* Cs3ScBr6 (Fm-3m, No. 225): PBEsol (remark: doubtful) CBM effective mass 1.78 m0
* InGa3Al2N6 (Cm), +3% biaxial strain in the (001) plane, other dimensions held: LDA CBM effective mass 0.19 m0
* PZT 50/50 (Pb2ZrTiO6) (Pmm2, No. 25), -1.5% biaxial strain in the (001) plane: SCAN (remark: doubtful) CBM effective mass 1.16 m0
* ZrTiI8 (C2): LDA (remark: doubtful) CBM effective mass 3.60 m0
* BiCl (C2/m): rev-vdW-DF2 CBM effective mass 0.15 m0
* BiBr3 (P6322), -4.5% biaxial strain in the (0001) plane: GLLB-SC (remark: doubtful: the result may have an error that comes from the set-up or the analysis) CBM effective mass 0.64 m0
* TiSiC2 (P3m1, No. 156): PBEsol CBM effective mass 0.26 m0
* copper diphosphide (CuP2) (P21/c, No. 14), +0.8% uniaxial strain along [010]: LDA CBM effective mass 0.63 m0
* GaBP2 (P3m1, No. 156): LDA (remark: doubtful: the gap is so narrow that the bands may be inverted) CBM effective mass 0.32 m0
* Ca3ZnF8 (Cmmm, No. 65), -2.4% biaxial strain in the (100) plane: PBEsol CBM effective mass 0.59 m0
* Ag2Mg2CS (P4mm, No. 99): AM05 CBM effective mass 0.14 m0
* ordered Ga0.25Al0.75N (Pm, No. 6), +3.6% shear strain between [100] and [010]: r2SCAN CBM effective mass 0.29 m0
* Mg2SSe (R3m): optB86b-vdW+U CBM effective mass 0.23 m0
* Li5PS4Cl2 (Amm2, No. 38), -0.5% biaxial strain in the (001) plane: r2SCAN CBM effective mass 1.17 m0
* W2Mo2S3Se5 (Cm, No. 8): PBE+D3(BJ) (remark: doubtful) CBM effective mass 0.52 m0
* Ba2ZrPbO6 (P4/mmm, No. 123): PBE CBM effective mass 0.18 m0
* Zn4GeSiO8 (I-4, No. 82), +1.5% uniaxial strain along [100]: PBEsol CBM effective mass 0.29 m0
* LaYAl2O6 (P4/mmm): PBE CBM effective mass 0.52 m0
* WMoS4 (Pmma): optB88-vdW CBM effective mass 0.67 m0
* PbZnSeTe (R3m, No. 160): LAK CBM effective mass 0.46 m0
* Hf3TiO8 (Cmmm): PBEsol CBM effective mass 1.31 m0
* 15R-silicon carbide (R3m, No. 160), -1% biaxial strain in the (0001) plane: GFN1-xTB (tight binding) CBM effective mass 0.55 m0 [measured: unstrained SiC (15R, R3m): electron mass 1 m_e]
* TiGeSiO6 (P2, No. 3), -3.6% uniaxial strain along [001], other dimensions held: r2SCAN (remark: doubtful) CBM effective mass 4.17 m0
* Ge2SiN4 (P21/m, No. 11): LDA CBM effective mass 0.36 m0
* Mg4ZnSe5 (C2/m): r2SCAN CBM effective mass 0.31 m0
* Ga2Al3P2As3 (Imm2), -3% biaxial strain in the (100) plane, other dimensions held: PBE CBM effective mass 0.34 m0
* yttrium tantalate (YTaO4) (P21, No. 4): PBE CBM effective mass 1.50 m0
* ScInO3 (R3c): PBE CBM effective mass 0.40 m0
* La4Y2O9 (C2/m, No. 12), -1.5% biaxial strain in the (100) plane: PBEsol CBM effective mass 1.19 m0
* Sc3InAl2N6 (Cm), +1.5% biaxial strain in the (001) plane, other dimensions held: PBEsol CBM effective mass 0.49 m0
* Ge2ZrTiO6 (R3m, No. 160): LAK CBM effective mass 1.64 m0
* Li2BiNbO6 (R3), +1.5% uniaxial strain along [0001]: GLLB-SC CBM effective mass 0.72 m0